Calculated properties

zinc-blende InAs in F-43m, +1.8% shear strain between [001] and [110]
functional: DFT (LDA)
strain energy: 0.970 meV per atom
σ_shear: 0.646 GPa

zircon-type scandium(III) phosphate, [110] axis strained by +1.5%, remaining dimensions unchanged
functional: DFT-PBEsol
strain energy: 1.130 meV per atom
tension-positive uniaxial stress: 2.884 GPa

rhombohedral NiCo3Ge4 in R3, +1.6% isotropic strain within the (0001) plane
functional: BLYP
strain energy: 3.133 meV per atom
average in-plane stress (tensile positive): 2.190 GPa

monoclinic Ga2AlInN3P in Pm, -3% isotropic strain within the (001) plane
functional: DFT-PBE
strain energy: 21.65 meV per atom
average in-plane stress (tensile positive): -8.064 GPa

monoclinic ordered Ta0.25Nb0.75S2 in P2/m, -0.75% isotropic strain within the (001) plane
functional: MACE-MPA-0 (machine-learned potential)
remark: doubtful: it relaxed to a cell whose proportions differ from the given one's by over 8%
strain energy: 0.828 meV per atom
average in-plane stress (tensile positive): -0.860 GPa

Ti4Si3Ge in Cmmm, +3.6% shear strain between [010] and [001]
functional: PET-MAD-S 1.6 (machine-learned potential)
strain energy: 0.721 meV per atom
σ_shear: 0.293 GPa

chalcopyrite SnCdSb2, +1.5% biaxial strain in (001), no Poisson relaxation
functional: DFT-PBEsol
strain energy: 3.631 meV per atom
average in-plane stress (tensile positive): 1.351 GPa

rock-salt stannous telluride in Fm-3m, +0.8% strain applied along the [110] axis
functional: vdW-DF-cx
strain energy: 0.285 meV per atom
tension-positive uniaxial stress: 0.317 GPa

CdZn3Se4 in Pmm2, +1.2% biaxial strain in the (100) plane
functional: Stillinger-Weber (force field)
strain energy: 2.529 meV per atom
average in-plane stress (tensile positive): 1.402 GPa

cubic barium yttrium niobate (Ba2YNbO6) in Fm-3m, -0.75% isotropic strain within the (110) plane
functional: DFT-PBE
strain energy: 1.564 meV per atom
average in-plane stress (tensile positive): -1.990 GPa

rhombohedral GaAl2ScO6 in R3, [1-100], [0001] shear strain component = +1.12%
functional: DFT-r2SCAN
strain energy: 0.403 meV per atom
σ_shear: 1.169 GPa

monoclinic ReNbGe2Si2 in Cm, +1% biaxial strain in (001), no Poisson relaxation
functional: MACE-MPA-0 (machine-learned potential)
strain energy: 3.476 meV per atom
average in-plane stress (tensile positive): 3.697 GPa

trigonal calcium zirconium trioxide (CaZrO3) in P3m1, +2% isotropic strain within the (0001) plane
functional: SevenNet-l3i5+D3(BJ) (machine-learned potential)
strain energy: 8.689 meV per atom
average in-plane stress (tensile positive): 5.260 GPa

orthorhombic sodium metaniobate (NaNbO3) in Amm2, -2% strain applied along the [010] axis
functional: PET-OMat-S (machine-learned potential)
strain energy: 2.735 meV per atom
tension-positive uniaxial stress: -3.343 GPa

HfSnO4 in Cmmm, -1% biaxial strain in the (001) plane
functional: DFT-PBEsol
strain energy: 2.893 meV per atom
average in-plane stress (tensile positive): -3.551 GPa

orthorhombic Ir3RhO8 in Cmmm, +1% isotropic strain within the (001) plane
functional: DFT (LDA)
remark: doubtful
strain energy: 2.740 meV per atom

TiO2 in P3121, +0.5% uniaxial strain along [11-20]
functional: DFT-PBE
strain energy: 0.083 meV per atom
tension-positive uniaxial stress: 0.251 GPa

trigonal Ga4In2As5Sb in P3m1, +1% strain applied along the [11-20] axis
functional: DFT-PBEsol
strain energy: 0.623 meV per atom
tension-positive uniaxial stress: 0.841 GPa

cubic GaV4S8, [001] axis strained by +2.4%, remaining dimensions unchanged
functional: CHGNet 0.3.0 (machine-learned potential)
strain energy: 2.317 meV per atom
tension-positive uniaxial stress: 1.696 GPa

monoclinic Zn2CdMg3O6 in Cm, +2% isotropic strain within the (001) plane
functional: DFT-PBEsol
strain energy: 4.175 meV per atom
average in-plane stress (tensile positive): 2.729 GPa

monoclinic MoBiCrSb3 in Pm, +2.4% strain applied along the [100] axis
functional: PW91
remark: doubtful
strain energy: 4.042 meV per atom
tension-positive uniaxial stress: 2.143 GPa

cubic hafnium(IV) sulfide (HfS2) in Fd-3m, +2% biaxial strain in (111), no Poisson relaxation
functional: PET-MAD-S 1.6+D3(BJ) (machine-learned potential)
strain energy: 6.746 meV per atom
average in-plane stress (tensile positive): 2.294 GPa

monoclinic GaInPAs in Pm, -1.5% isotropic strain within the (100) plane
functional: DFT-PBEsol
strain energy: 5.262 meV per atom
average in-plane stress (tensile positive): -2.318 GPa

rhombohedral NiCo3Si8 in R-3m, +0.5% strain applied along the [11-20] axis
functional: GFN1-xTB (tight binding)
strain energy: 0.130 meV per atom
tension-positive uniaxial stress: 0.566 GPa